Simulation summary

formula  method  remark  reaction energy (electronic) [eV]  reaction free energy at 200 °C with each gas at 1 bar [eV]  reaction free energy at 300 °C with each gas at 1 bar [eV]  reaction free energy at 400 °C with each gas at 1 bar [eV]
the reaction Ru(CO)4(g) → Ru(s) + 4 CO(g)  rev-vdW-DF2  this method missed its lab check, putting depositions too far uphill  1.98  -0.14  -0.54  -0.94
reaction Mo((CH3)3CN)2Cl2(g) + 3 H2(g) → Mo(s) + 2 CH3CN(g) + 4 CH4(g) + 2 HCl(g)  optB88-vdW//rev-vdW-DF2  this method missed its lab check, putting depositions too far uphill  1.62  -1.50  -2.14  -2.76
reaction RhCl(PF3)2(g) + 1/6 Al(CH3)3(g) → Rh(s) + 1/6 AlCl3(g) + 2 PF3(g) + 1/2 CH3Cl(g)  optB88-vdW//rev-vdW-DF2  this method missed its lab check, putting depositions too far uphill  -0.50  -1.58  -1.78  -1.98